First-principles data

orthorhombic cobalt nickel boride (CoNi3B2) (Fmm2, #42) (-1.5% [001] uniaxial strain) was studied in DFT (PBE), where its calculated E_gap equals 0.00 eV.

Within DFT (PBEsol), monoclinic ordered CdS0.25Se0.25Te0.5 (Pm, #6) (at 2 GPa) is found to have a lowest optical phonon frequency at Γ (imaginary shown as negative) of 16.35 1/cm.

rhombohedral GaAlNSb (R3m, #160) was studied in r2SCAN+rVV10, where its electronic density of states near the Fermi level (within about 0.2 eV) equals 0.198 states/eV per atom and its mean Fermi speed equals 10.96 10⁵ m/s.

Within rev-vdW-DF2, rhombohedral MoSTe (R3m, #160) (under biaxial strain of -2.4% in the (0001) plane) is found to have a lowest optical phonon frequency at Γ (imaginary shown as negative) of 159.2 1/cm.

A nanosheet of ordered W0.5Mo0.5S2 was studied in PW91, where its electron affinity (EA) equals 4.26 eV.

Within PBE+U, tetragonal barium yttrium manganese oxide (BaY2Mn2O7) (I4/mmm, #139) is found to have an E_form of -3.00 eV/atom.

hexagonal ordered W0.25Mo0.75O2 (P-6m2, #187) (+2% [1-100] uniaxial strain) was studied in r2SCAN+rVV10, where its me* equals 0.64 m0.

cubic V-Al-Pb compound V6Al16Pb7 (Fm-3m, #225) was studied in DFT (PBE), where its highest spin moment of any atom equals 2.350 μ_B.

Ti2CS MAX phase (at 4 GPa) was studied in DFT (PBE), where its ΔV/V equals -2.119 %.

Within DFT (PBE), trigonal In2GaNAs2 (P3m1, #156) is found to have an E_form of 0.15 eV/atom.

2H-SiC (-1% [1-100] uniaxial strain) was studied in DFT (PBE), where its unit-cell edge length a equals 3.070 Å, its lattice parameter c equals 5.078 Å, its mass density equals 3.193 g/cm³, its average nearest-neighbor distance equals 1.883 Å, its smallest first-neighbour distance of silicon equals 1.883 Å and its distance from silicon to the furthest atom in its first coordination sphere equals 1.906 Å. Experiment gives unstrained SiC (2H wurtzite, P63mc) a density of 3.2 g/cm³ (single crystal, X-ray density, X-ray diffraction). Experiment gives unstrained SiC (2H, P63mc) a = 3.081, c = 5.037 Å (300 K).

monoclinic FeTi2Te3Se (Cm, #8) was studied in PET-OMat-S (machine-learned potential), where its mean atomic volume equals 22.4 Å³ per atom.

orthorhombic In3AsSb2 (Imm2, #44) (+0.75% [100] uniaxial strain) was studied in MACE-MPA-0 (machine-learned potential), where its lowest optical phonon frequency at Γ (imaginary shown as negative) equals 46.28 1/cm.

tetragonal ordered W0.5Mo0.5Ge0.5Si1.5 (P4mm, #99) (under biaxial strain of +1.2% in the (001) plane) was studied in DFT (LDA), where its mean atomic volume equals 13.8 Å³ per atom.

InAlO3 (R3c) (on the lattice of GaAlO3) was studied in DFT (PBEsol) (remark: without LO-TO splitting), where its highest Γ-point phonon frequency equals 809 1/cm.

Within DFT (r2SCAN), tetragonal calcium iron niobium oxide (Ca2FeNbO6) (P4/mmm, #123) is found to have a magnetic moment of 0.44 μ_B/atom.

Within DFT (PBE), monoclinic ordered K0.5Li0.5HTe (Pm, #6) is found to have a mass density of 2.911 g/cm³, an average nearest-neighbor distance of 2.026 Å, a unit-cell edge length a of 4.799 Å, a unit cell dimension b of 5.218 Å, a lattice parameter c of 7.157 Å and an angle between the a and c axes of the conventional cell of 105.2 °.

Within DFT (LDA), monoclinic cadmium tin oxide (CdSnO3) (C2/m, #12) (under biaxial strain of +2% in the (010) plane) is found to have a me* of 0.11 m0.

monoclinic chromium platinum sulfide (CrPtS4) (P2/m, #10) was studied in DFT (PBE), where its electronic density of states near the Fermi level (within about 0.2 eV) equals 0.427 states/eV per atom, its spin polarization P close to the Fermi level equals 31.22 % and its highest spin moment of any atom equals 2.931 μ_B.

Within DFT (PBE), monoclinic ruthenium manganese oxide (Ru3MnO8) (C2/m, #12) (under biaxial strain of +1.5% in the (001) plane) is found to have an electronic density of states near the Fermi level (within about 0.4 eV) of 0.601 states/eV per atom, a spin polarization P close to the Fermi level of 4.32 %, a highest spin moment of any atom of 2.314 μ_B, a strain energy Es of 3.966 meV atom⁻¹ and an average in-plane normal stress (+ tensile, − compressive) of 4.140 GPa.

Within MACE-MPA-0 (machine-learned potential), rhombohedral ordered Ga1.5Al0.5O3 (R32, #155) (R32 atomic arrangement with 50% mixed pairs) is found to have a ΔE vs. R3 order of 7.266 meV atom⁻¹.

GeSi5 (P3m1) (at 1 GPa) was studied in Tersoff (force field) (remark: without LO-TO splitting), where its highest Γ-point phonon frequency equals 534 1/cm.

Within MACE-MPA-0 (machine-learned potential), rhombohedral Mg2TiSiO6 (R3, #146) is found to have a Voigt–Reuss–Hill shear modulus of 94.07 GPa, a VRH-averaged elastic modulus E of 237.7 GPa, a c11 of 348.4 GPa, a c12 of 134.3 GPa, a c13 of 72.86 GPa and a c33 of 275.9 GPa.

Within DFT (r2SCAN), trigonal sodium palladium carbide (Na2PdC2) (P-3m1, #164) (at 10 GPa) is found to have a harmonic average of the effective mass of holes over crystal directions of 1.582 m0.